Simulation summary

Task: estimate the r²SCAN+U+rVV10 result for thallium silver copper bromide (Tl₂AgCuBr₆) (space group P2₁/c, no. 14).
Answer: states at Fermi level with spin-orbit coupling 0.21 per eV per atom

Q: What does r2SCAN give for Ca5In2As (space group I4/mcm)?
A: The quadrupole coupling size (As) is 10.8 MHz and the highest NQR line (As) is 5.42 MHz.

Task: estimate the r²SCAN+U+rVV10 result for linarite (CuH₂O₆PbS).
Answer: computed band gap 2.17 eV

Task: estimate the r2SCAN result for Ni12ZnSi3 (space group P4/mmm).
Answer: mean Bader charge (Ni) -0.14 e, mean Bader charge (Zn) 0.32 e and mean Bader charge (Si) 0.46 e

Q: What does r²SCAN+rVV10 give for zinc manganese telluride (Zn₃MnTe₄) (space group P-43m, no. 215)?
A: The nearest neighbours (Zn–Te) is 2.64 Å and the nearest neighbours (Mn–Te) is 2.70 Å.

Task: estimate the r2SCAN result for La2Ir3Al9 (space group Cmcm).
Answer: resistivity times mean free path along worst axis 45.5 ×10⁻¹⁶ Ω m²

Task: estimate the r²SCAN+rVV10 result for C₁₁H₁₀ClN₃O (space group P-1, no. 2).
Answer: electrons per atom (filled shells, N 2p) 3.1, band centre from the valence band top (filled shells, N 2p) -4.40 eV, electrons per atom (filled shells, Cl 3p) 5.1 and band centre from the valence band top (filled shells, Cl 3p) -2.86 eV

Task: estimate the r²SCAN+rVV10 result for rubidium tin oxide (Rb₄SnO₃) (space group Cc, no. 9).
Answer: electron density of states mass 3.3 m_e, effective density of conduction states at 300 K 1.5e+20 per cm³, distance to the next conduction band 0.30 eV, hole mass 3.3 m_e, hole density of states mass 4.9 m_e and effective density of valence states at 300 K 2.7e+20 per cm³

Q: What does r2SCAN give for InSbO₄ (indium antimonate) (space group P2₁/c, no. 14)?
A: The elastic constant (C44) is 128 GPa, the elastic constant (C55) is 92.9 GPa, the elastic constant (C66) is 152 GPa, the elastic constant (C15) is 43.6 GPa, the elastic constant (C25) is -9.0 GPa and the elastic constant (C35) is 37.4 GPa.

Q: What does r2SCAN give for BaF₆Se (space group R-3m, no. 166)?
A: The volume is 15.5 Å³/atom.

Task: estimate the r²SCAN+rVV10 result for GaLa₄PS₂ (space group P2/m, no. 10).
Answer: states at the Fermi level 0.30 per eV per atom

Task: estimate the r²SCAN+rVV10 result for rubidium yttrium hafnium sulfide (Rb₃Y₃HfS₈) (space group R-3m, no. 166).
Answer: electron mass (in the ab plane) 0.52 m_e and electron mass (along c) 1.3 m_e